Calculated properties

Sn diffusion along the (101̄2)[12̄10] symmetric tilt grain boundary in hcp Ru was studied in DFT (PBEsol) (remark: the same calculation in r2SCAN missed its lab check), where its segregation energy from its most stable site in bulk Ru (negative if bound) equals -0.55 eV.

the gas-phase ligand exchange InCl3 + SiH(CH3)3 → InHCl2 + SiCl(CH3)3 was studied in transition-state theory with Eckart tunneling on PW6B95-D3(BJ)//ωB97X-D3(BJ) (remark: not checked against measurements), where its log10 of the rate constant in cm³ molecule⁻¹ s⁻¹ (100 °C, high-pressure limit) equals -21.4, its log10 of the rate constant in cm³ molecule⁻¹ s⁻¹ (200 °C, high-pressure limit) equals -19.9, its log10 of the rate constant in cm³ molecule⁻¹ s⁻¹ (300 °C, high-pressure limit) equals -19.0 and its log10 of the rate constant in cm³ molecule⁻¹ s⁻¹ (400 °C, high-pressure limit) equals -18.3.

the gas-phase dissociative ionization e⁻ + CoCp(CO)(NCMe) → CoCp(NCMe)⁺ (rearranged) + CO + 2 e⁻ (NCMe: acetonitrile) was studied in B2GP-PLYP-D3(BJ)//ωB97X-D3(BJ) (remark: not checked against measurements; a ground state's spin is unsure), where its thermochemical threshold energy at 0 K equals 7.96 eV.

Within RPBE//r²SCAN+rVV10, the reaction HF(g) → F(surface) + 1/2 H2(g) on F-covered W(100) at a coverage of 2.5 F atoms/nm², starting from the clean surface (0.80 nm² slab cell) (remark: r2SCAN+rVV10 missed its lab check; r2SCAN+rVV10's magnetism here may be an artefact) is found to have a mean reaction energy (from zero up to this coverage) of -1.63 eV.

Within transition-state theory on HSE06-D3(BJ)//r²SCAN+rVV10, the etch step CHF3(g) → CHF2 (on 1 Ge) + F (on 1 Si) (CHF3 breaking its C-F bond) on bare Si0.5Ge0.5(100), with buckled dimers (p(2×2)) (1.22 nm² cell) (remark: not checked against measurements; one random arrangement of the alloy) is found to have a log10 of the rate of crossing the barrier in s⁻¹ (from the gas at 1 Torr, per free site, 25 °C) of -8.4, a log10 of the rate of crossing the barrier in s⁻¹ (from the gas at 1 Torr, per free site, 250 °C) of -4.0, a log10 of the rate of crossing the barrier in s⁻¹ (from the gas at 1 Torr, per free site, 600 °C) of -1.4, a log10 of the rate constant of crossing the barrier in s⁻¹ (from the adsorbed state, 25 °C) of -1.4 and a log10 of the rate constant of crossing the barrier in s⁻¹ (from the adsorbed state, 250 °C) of 4.2.

Within r2SCAN meta-GGA, C on Si's site next to Hf on Si's site in beta-Si3N4 (P63/m) (net spin 1 μB at charge +1 and 0 μB at charge 0, in a metastable form at charge 0) (remark: such values missed their lab check) is found to have an effective phonon energy (charge +1, along the +1/0 configuration coordinate) of 37 meV, a relaxation energy (charge 0, from the geometry of charge +1) of 0.92 eV, a Huang Rhys factor (charge 0, from the geometry of charge +1) of 19, an effective phonon energy (charge 0, along the +1/0 configuration coordinate) of 40 meV and an emission width at 0 K (electron capture at charge +1) of 0.56 eV.

Within DLPNO-CCSD(T)/CBS//B3LYP-D4 plus ωB97M-V/SMD solvation, Si–O bond cleavage by HF in the low-k organosilicate cluster model Si(CH₃)(OH)₂-OSiH₃ in aqueous solution (no explicit water beyond the model, etchant concentration 1 mol·L⁻¹, associative mechanism) (remark: this method missed its lab check) is found to have a Gibbs energy of the reactant complex relative to the separated reactants (25 °C) of 6.4 kJ/mol, a Gibbs energy of the first transition state relative to the separated reactants (Si-F forms and H transfer, 25 °C) of 108.1 kJ/mol, a Gibbs energy of the intermediate relative to the separated reactants (adduct, 25 °C) of 57.0 kJ/mol, a Gibbs energy of the second transition state relative to the separated reactants (Si-O breaks and H transfer, 25 °C) of 104.1 kJ/mol and a Gibbs energy of the product complex relative to the separated reactants (25 °C) of -8.5 kJ/mol.

Within rev-vdW-DF2//r²SCAN+rVV10, the reaction Zr(OCH3)4* → Zr vacancy + Zr(OCH3)4(g) at a top Zr atom (originally bonded to 6 F; already out on the surface, 6.4 Å from its lattice site) on surface-fluorinated monoclinic ZrO₂(1̄11) (F coverage: 18.0 atoms/nm²) (reconstructed surface, 1.33 nm² cell) (remark: not checked against measurements; includes a rearrangement of the surface; the surface has many rebuilt forms, and lower ones may exist; the surface is metastable, as it has a lower form) is found to have a desorption energy of the etch product of 3.17 eV.

the complexation equilibrium [Pb(H₂O)₆]²⁺ + HPO₄²⁻ ⇌ [Pb(HPO₄)(H₂O)₅] + H₂O in water (ligand, in any protonation state: phosphate) was studied in ωB97M-V/SMD//B3LYP-D4 with 12 explicit outer waters (remark: this method missed its lab check; the method's mean absolute error on like measurements is 2.5 log units), where its log10 of the binding constant at 25 °C equals 6.2 and its standard Gibbs energy of reaction at 25 °C equals -35.3 kJ/mol.

wurtzite-structure ZnO with 2.08% cation-site occupancy by cerium and 2.08% charge-compensating metal-site vacancies (relaxed lattice parameters and positions (zero stress), one Zn₄₆CeO₄₈ SQS, no configurational averaging) was studied in r2SCAN meta-GGA (remark: not checked against measurements), where its electromechanical coupling kt² equals 8.2 %.

Within HISS, a Si vacancy near the SiO₂/Si₀.₇₅Ge₀.₂₅(001) interface (Si₀.₇₅Ge₀.₂₅ strained to Si) (z = 0.9 Å into Si₀.₇₅Ge₀.₂₅ from interface 1, NN: 2 O + 2 Si, EF = Si₀.₇₅Ge₀.₂₅ VBM, against Si) (remark: one site in one model; includes a wider rearrangement of the stack; its rebonding leaves an atom further out short of a bond; not checked against measurements) is found to have a formation energy (charge -2) of 4.06 eV.

A free-standing (100) nanofilm (thickness 0.23 nm) of HfN (Fm3̄m, #225) (number of atomic layers N = 1) was studied in RPBE on rescaled r²SCAN geometries (remark: functionals differ widely on its moments), where its density of states at the Fermi level equals 0.767 states/(eV atom).

Mn on C's site in C (Fd-3m) (charge 0, spin 1/2, about D2d symmetry, nucleus: C with 4 C at 1.51 to 1.55 Å, 2.56 Å from the atom with the most spin, mean of 8 alike) was studied in HSE06 hybrid DFT, where its principal ¹³C hyperfine value (smallest in size) equals 3.63 MHz, its principal ¹³C hyperfine value (middle in size) equals 3.87 MHz, its principal ¹³C hyperfine value (largest in size) equals 7.99 MHz and its core-polarization part of the isotropic ¹³C hyperfine coupling equals -0.43 MHz.

InAlP₂ (space group P-4m2) in which C replaces 6.25% of the In atoms (6.8×10²⁰ cm⁻³) (ordered alloy host, neutral periodic dopants, undoped r2SCAN lattice kept, Wyckoff site symmetry m, no SOC) was studied in TASK on r²SCAN geometries (remark: not checked against measurements; another form is close in energy, and other methods may prefer it), where its shift on doping of the lowest level into which the valence band edge splits (majority spin) equals -0.023 eV, its spectral weight of the lowest level into which the valence band edge splits (majority spin) equals 45 %, its shift on doping of the second-lowest level into which the valence band edge splits (majority spin) equals 0.120 eV, its spectral weight of the second-lowest level into which the valence band edge splits (majority spin) equals 30 %, its shift on doping of the third-lowest level into which the valence band edge splits (majority spin) equals 0.566 eV and its spectral weight of the third-lowest level into which the valence band edge splits (majority spin) equals 8 %.

The reaction Al-O-H* + LaCp3 → Al-O-La(C5H5)2* + CpH (next cycle's ligand exchange; following O-H* + AlMe3 → O-AlMe2* + CH4 and then O-AlMe2* + H2O → O-AlMe(OH)* + CH4 and then O-AlMe(OH)* + H2O → O-Al(OH)2* + CH4; the grafted Al is bonded to one O and one OH of the surface) on α-cristobalite SiO2(101) with 4.9 single silanols per nm² (1.63 nm² cell) was studied in r²SCAN+rVV10 (remark: the reference surface relaxed to a lower form; the starting fragment isn't quite the equation's), where its H-C distance at the transition state (a bond that the reaction forms) equals 1.37 Å, its La-O distance at the transition state (a bond that the reaction forms) equals 2.54 Å, its O-H distance at the transition state (a bond that the reaction breaks) equals 1.28 Å, its La-C distance at the transition state (a bond that the reaction breaks, shortest of 5) equals 2.93 Å, its La-C distance at the transition state (a bond that the reaction breaks, longest of 5) equals 3.17 Å and its lower bound on the transition state's imaginary frequency equals 1020 cm-1.

Within TASK on r²SCAN geometries, C2/m β-Ga₂O₃ with 8.33% Pb-for-Ga substitution (3.2×10²¹ dopants per cm³) (periodic supercell, dopant charge state q = 0, site next to 6 O, undoped r2SCAN cell parameters, site point group m, SOC not included) (remark: not checked against measurements; its carriers are neither clearly free nor bound) is found to have a computed mean energy of the minority-spin impurity band in the gap (above the valence band edge) of 3.23 eV, a computed bottom of the minority-spin impurity band in the gap (above the valence band edge) of 2.61 eV, a computed top of the minority-spin impurity band in the gap (above the valence band edge) of 3.43 eV, a filling of the minority-spin impurity band in the gap of 1 %, a share on Pb of the minority-spin impurity band in the gap of 40 % and a share on Pb's neighbors of the minority-spin impurity band in the gap of 49 %.

B on Be's site next to a vacancy of O in wurtzite BeO (P63mc) (charge +1, atom: Be with 3 O at 1.61 to 1.63 Å, 1.7 Å from the defect) was studied in r²SCAN ΔSCF (remark: such values missed their lab check, which had only other elements), where its core-level Be 1s binding-energy shift (relative to the perfect crystal) equals 0.46 eV.

Within r2SCAN meta-GGA, Al on Ge's site next to Sb on Ge's site in diamond-cubic Ge (Fd-3m) (at the measured lattice, charge 0, C3v symmetry, atom: the defect's Al, with 3 Ge and 1 Sb as neighbours) is found to have an on-site force constant (stiffest axis, with all other atoms held) of 12.2 eV/Å², an on-site force constant (middle axis, with all other atoms held) of 12.2 eV/Å² and an on-site force constant (softest axis, with all other atoms held) of 9.53 eV/Å².

the H in-diffusion saddle point at the (111)-oriented Pt surface (10.6 H nm⁻² adsorbed layer with 5 atoms per cell, most weakly bound atom, between its lowest-energy site at depth 0 to 2.15 Å and that at depth 2.15 to 4.3 Å, other atoms of the layer left on the surface) was studied in rev-vdW-DF2, where its height of H above the clean surface's top atoms equals -2.29 Å, its distance from H to the nearest Pt equals 1.73 Å, its distance from H to the nearest other H of the layer equals 3.30 Å and its Bader charge of H equals 0.00 e.

A Nᵢ-Cl(C) pair in 4H-SiC (charge-state-specific ground-state geometry) was studied in r2SCAN meta-GGA (remark: not checked against measurements), where its relaxation volume (charge -1, Fermi level at the valence band top) equals 17.8 Å³, its relaxation volume (charge -1, Fermi level at the conduction band bottom) equals 17.5 Å³, its slope of the formation energy with tensile biaxial strain in the (001) plane (charge -1, Fermi level at the valence band top) equals -551 meV/%, its slope of the formation energy with tensile strain under uniaxial stress along [100] (charge -1, Fermi level at the valence band top, minimum over orientations) equals -327 meV/% and its slope of the formation energy with tensile strain under uniaxial stress along [100] (charge -1, Fermi level at the valence band top, maximum over orientations) equals -8 meV/%.

Within transition-state theory on RPBE with r²SCAN+rVV10's prefactor, an individual Cu adatom on Al(111) at +3% (tensile) in-plane biaxial strain (remark: not checked against measurements; only a scale, as the barrier is under 3 kT) is found to have a rate per path of hopping in the easiest direction (25 °C) of 7.5e+11 s⁻¹, a rate per path of hopping in the easiest direction (100 °C) of 9.7e+11 s⁻¹, a rate per path of hopping in the easiest direction (250 °C) of 1.3e+12 s⁻¹ and a rate per path of hopping in the easiest direction (400 °C) of 1.5e+12 s⁻¹.

Within r2SCAN meta-GGA, a Ga(Al)-Ca(Al) pair in α-Al₂O₃ (in the q = -1 charge state) is found to have a Bader charge of Al (one atom 2.7 Å from the defect's centre) of 2.52 e, a Bader charge of Al (one atom 2.8 Å from the defect's centre) of 2.52 e, a Bader charge of O (one atom 3.0 Å from the defect's centre) of -1.62 e, a Bader charge of O (one atom 3.1 Å from the defect's centre) of -1.65 e, a Bader charge of O (one atom 3.2 Å from the defect's centre) of -1.58 e and a Bader charge of O (one atom 3.4 Å from the defect's centre) of -1.63 e.

Within PBEsol ΔSCF on r²SCAN+rVV10 geometries, an N atom (bonded to 2 C, and to Ga of the surface) of intact adsorbed pyridine on GaN(101̄0) (clean surface) (adsorbed at an areal density of 1.01/nm²) (remark: its lab check passed, but had no case like this; less sure, as electrons probably drifted into a level that the hole pulls down) is found to have a core-level N 1s binding energy (from the vacuum level of the adsorbate-free surface, calibrated to one measured line) of 405.58 eV and a core-level N 1s binding-energy shift (relative to the substrate's own line) of 3.50 eV.

A Zn atom (bonded to 4 O; 3.99 Å from the defect) at an O vacancy (charge 0; the missing O was bonded to 2 In and 1 Zn; nearest metals In at 1.5 Å, In at 1.9 Å, Zn at 2.1 Å, Zn at 3.6 Å and In at 3.6 Å) in amorphous indium-zinc oxide (2:1 In:Zn) was studied in HSE06 on r²SCAN geometries (remark: such values missed their lab check; a learned potential made the glass; includes a lasting rearrangement of the glass), where its quadrupole coupling C_Q of ⁶⁷Zn equals 33.0 MHz.